Compound & Space group & Functional & ΔE$_{f}$ [eV per atom] \\
\hline
Cu$_{2}$Y$_{4}$Te$_{3}$ & #164 & DFT (r2SCAN) & -1.12 \\
Al$_{6}$Mg$_{4}$O$_{12}$Te & #217 & HSEsol & -2.95 \\
Ni$_{5}$Ta$_{3}$Sb$_{5}$ & #5 & DFT (r2SCAN) & -0.32 \\
Na$_{2}$HfB$_{2}$O$_{6}$ & #148 & r2SCAN+rVV10 & -2.86 \\
AlMnW$_{8}$ & #83 & DFT (r2SCAN) & 0.09 \\
CuAc$_{2}$O$_{4}$ & #139 & DFT (r2SCAN) & -2.83 \\
Nb$_{3}$BiLi$_{4}$O$_{12}$ & #146 & DFT (r2SCAN) & -2.42 \\
Al$_{4}$Ru$_{5}$ReTi$_{2}$ & #164 & DFT (r2SCAN) & -0.69 \\